NiAlP, (110) slab, slab thickness of about 12 Å, indexed in the ordered cell, Al atoms nearest the surface replaced with Tl by SOGGA → work function 4.0 eV